Simulation summary

GaTaF6 (gallium tantalum fluoride) [P-1, no. 2] by r²SCAN → formation energy -2.8 eV per atom
Rb2CuCrCl6 [P-3m1] by r2SCAN+U → formation energy -1.6 eV per atom
rock-salt BaTe by GGA-PBE → formation energy -1.8 eV per atom; vs observed: formation enthalpy -266 kJ/mol, or -1.38 eV/atom (NaCl type (B1), 298 K)
ScCrN2 (scandium chromium nitride) [Fmmm, no. 69] by r2SCAN+rVV10 → formation energy -1.6 eV per atom
Mn-Ni-Be compound Mn2NiBe [P4mm, no. 99] by r2SCAN+rVV10 → formation energy -0.2 eV per atom
BiTaO3Se [P21/m, no. 11] by r²SCAN → formation energy -2.0 eV per atom
AlSeCl [Pmn21, no. 31] by r2SCAN+rVV10 → formation energy -1.4 eV per atom
(N2O4)(Cl2) [P21/c] by r2SCAN+D4 → formation energy -0.2 eV per atom